At the HSE06 hybrid DFT level, near-interfacial V_O in an amorphous Al2O3/SiO2 bilayer, both layers amorphous (4.7 Å into the amorphous SiO2 from interface 1, at a site bonded to 2 Si) (remark: one site in one model; a metastable level; a lower state of another sort isn't counted; this method missed its lab check; includes rebonding) shows a vertical level above valence band of amorphous Al2O3 (charge +1 to 0) of 3.18 eV, a relaxation energy after the vertical transition (charge +1 to 0) of 2.43 eV, a vertical level above valence band of amorphous Al2O3 (charge 0 to +1) of -0.21 eV, a relaxation energy after the vertical transition (charge 0 to +1) of 0.96 eV and a mass-weighted displacement ΔQ between the charge states (+1/0) of 3.8 amu^½ Å.